First-principles data

| compound | symmetry | system | theory | remark | result |
|---|---|---|---|---|---|
| single C atom on free-standing 1H-WSe2 (monolayer), two Se vacancies, one per face, at the shortest possible distance | - | - | transition-state theory on r²SCAN+rVV10 | not checked against measurements; bonds of the sheet break open; only between two bound sites, not for getting free; rough, by a factor of ten or more; no tunnelling | log10 of the rate of crossing the barrier through the sheet in s⁻¹ (from where it lands, 25 °C) 8.2; log10 of the prefactor for crossing the barrier through the sheet in s⁻¹ (from where it lands, 25 °C) 13.1; log10 of the rate of crossing the barrier through the sheet in s⁻¹ (from where it lands, 400 °C) 10.9; log10 of the prefactor for crossing the barrier through the sheet in s⁻¹ (from where it lands, 400 °C) 13.1 |
| H interstitial in amorphous In-W-Zn-O (In:W:Zn = 3:1:2) | - | defect charge -1, hydroxyl bridging Zn and In via its O, with bonds of 1.97 and 2.15 Å respectively, H to next O 2.02 Å | r2SCAN meta-GGA | a learned potential made the glass; this method's wavenumbers just missed their lab check | harmonic O-H stretch wavenumber 3503 cm-1; O-H bond length 0.978 Å; Bader charge of H 0.60 e |
| gas-phase protolysis NbCp(CO)4 + HCl → NbCl(CO)4 + CpH | - | - | transition-state theory with Eckart tunneling on PBE0-D3(BJ)//ωB97X-D3(BJ) | the same calculation in ωB97M-V missed its lab check on rates; a lower saddle may exist | log10 of the rate constant in cm³ molecule⁻¹ s⁻¹ (100 °C, high-pressure limit) -33.1; log10 of the rate constant in cm³ molecule⁻¹ s⁻¹ (200 °C, high-pressure limit) -28.9; log10 of the rate constant in cm³ molecule⁻¹ s⁻¹ (300 °C, high-pressure limit) -26.2; log10 of the rate constant in cm³ molecule⁻¹ s⁻¹ (400 °C, high-pressure limit) -24.2 |
| Mo-doped rutile GeO2 (P42/mnm) with 4.17% of the Ge sites substituted (1.5×10²¹ cm⁻³) | - | neutral dopants on a regular lattice, r2SCAN cell of the dopant-free crystal, SOC off | HSE06 on r²SCAN geometries | not checked against measurements | share of the conduction band edge on Mo 0.6 %; spin splitting of the conduction band edge (minority minus majority) 0.015 eV |
| polar orthorhombic HfO2 | No. 29 | substitutional tantalum impurity at the hafnium site next to a substitutional yttrium impurity at the hafnium site (Ta(Hf)–Y(Hf)), charge -1, spin 1/2, about C1 symmetry, nucleus: Y with 7 O at 2.19 to 2.35 Å, part of the defect, 3.7 Å from the atom with the most spin | DD-PBE0 on HSE06 geometries | hardly checked against measurements for such a metal; the electron may be partly the host's own; the isotropic part lacks core polarization | isotropic ⁸⁹Y hyperfine coupling a -0.19 MHz; axial ⁸⁹Y hyperfine coupling b (A∥ = a + 2b) -0.09 MHz |
| monoclinic ZrO2 | P21/c | Si on Zr's site next to Si on Zr's site, charge 0, atom: O with 2 Si at 1.67 to 1.87 Å and 1 Zr at 2.31 Å, 1.7 Å from the defect | r2SCAN meta-GGA | - | Bader charge of O (ground state) -1.58 e; change in the Bader charge of O (from the perfect crystal) -0.28 e |
| α-Al2O3 | No. 167 | substitutional hafnium impurity at the aluminum site next to a substitutional magnesium impurity at the aluminum site (Hf(Al)–Mg(Al)), most stable configuration of each charge state | HSE06 hybrid DFT | not checked against measurements | lowest principal value of the elastic dipole (positive if it expands the crystal) (charge 0) 20.5 eV; middle principal value of the elastic dipole (positive if it expands the crystal) (charge 0) 23.2 eV; highest principal value of the elastic dipole (positive if it expands the crystal) (charge 0) 25.0 eV |
| second transition state in the aqueous cleavage of the Ge-Ge bond of Ge(GeH3)2(OH)-GeH3 (a cluster model of germanium) by HF2⁻ with NH4⁺ | - | 3 further explicit waters, etchant at 1 mol/L, its parts already together, direct path with no adduct; at this point: 2 H transfers | B3LYP-D4/C-PCM | - | Ge-Ge distance (bond to the leaving group) 4.207 Å; magnitude of the imaginary frequency 488 cm-1 |
| amorphous SiO2 with 4.1 OH per nm² | - | band of the antisymmetric deformation of CH3 bonded to O (6 modes per cell) at the reacting site after the step O-H* + Si(nPr)(OMe)3 → O-Si(OMe)3* + C3H8, 1.5 nm² cell | DFT (PBEsol) | such values missed their lab check in r2SCAN+rVV10; one small patch, and a learned potential made the glass; the product may have lower forms | harmonic wavenumber (intensity-weighted mean) 1427 cm-1 |
| zincblende CdTe | No. 216 | substitutional hafnium impurity at the cadmium site (Hf(Cd)) | DD-RSH-CAM | - | zero phonon line (hole capture at charge +1) 1.33 eV; relaxation energy (hole capture at charge +1) 0.28 eV; mean phonon energy (hole capture at charge +1) 18 meV; lower bound on the Huang Rhys factor (hole capture at charge +1) 15.8; classical barrier to nonradiative capture (hole capture at charge +1) 1.00 eV; emission peak if radiative (hole capture at charge +1) 1.05 eV |
| near-interfacial oxygen vacancy in the Al2SiO5/GaN(0001) system | - | depth 5.0 Å in a-Al2SiO5 from interface 1 (Ga-face GaN (0001) against Al2SiO5), site coordinated by 2 Al and 1 Si | TASK | one site in one model; a metastable level in HSE06; not converged with the cell's size; a lower structure may be missing; the same calculation in HSE06 missed its lab check | transition level above valence band of GaN (+2/+1) 3.01 eV |
| non-crystalline Al2SiO5 | - | reaction Al-O + HBr → Al-Br + H-O of one molecule with one Al-O bond, one scissile bond of 2.09 Å picked for a low-energy TS, attacked Al centre bearing 5 O, departing O bearing 1 Si and 2 Al at 92° and 132° to the scissile bond | r²SCAN+rVV10 | a learned potential made the glass | calculated gap of the cell at Γ (before the molecule comes) 4.63 eV; calculated gap of the cell at Γ (with the molecule beside it, before it reacts) 4.61 eV; calculated gap of the cell at Γ (at the transition state) 4.74 eV; calculated gap of the cell at Γ (in the product) 4.15 eV |
| NbSi2 | P6222 | dissolved Ge, rich limits set by the pure elements or spontaneous vacancies, ignoring other compounds | r2SCAN meta-GGA | not checked against measurements | equilibrium activation energy of diffusion as an interstitial, from its most stable site (Nb-rich) 4.93 eV; equilibrium activation energy of diffusion as an interstitial, from its most stable site (Si-rich) 4.13 eV |
| GaF3(01-12) at its sixfold site | - | reaction Ga(acac)2* + F* → Ga vacancy + GaF(acac)2(g) at a top Ga atom (originally bonded to 6 F), 2.01 nm² cell | ωB97M-V//r²SCAN+rVV10 | not checked against measurements; a state may be metastable | desorption energy of the etch product 5.10 eV |
| MgAl2O4 | Fd-3m | spinel structure, in shear on (111) along [-1-12], other stresses relaxed | HSE06 on r²SCAN geometries | past the first instability in r2SCAN; on a coarse k-mesh that may miss the band edges | band gap (at r2SCAN's highest stress) 6.18 eV |
| orthorhombic ordered Mg0.5Zn0.5O | No. 26 | substitutional nitrogen impurity at the oxygen site (N(O)), chemically ordered alloy, host site 2a with 2 Mg/2 Zn coordination, d_avg = 1.98 Å | HSE06 hybrid DFT | - | distance from the N atom to its nearest neighbour, O (charge +3) 1.25 Å; displacement of the N atom from the lattice site (charge +3) 0.76 Å; distance from the N atom to its nearest neighbour, Zn (charge 0) 1.96 Å; displacement of the N atom from the lattice site (charge 0) 0.10 Å; distance from the N atom to its nearest neighbour, Zn (charge -1) 1.91 Å; displacement of the N atom from the lattice site (charge -1) 0.05 Å |